With r2SCAN+rVV10, we obtain for melt-quenched amorphous Se70Ga23Te7 (remark: a learned potential made the glass; this method failed its lab check; its conductivities tend to be low) a Allen-Feldman thermal conductivity at 300 K of 0.155 W/(m K) and a thermal diffusivity at 300 K of 0.113 mm²/s.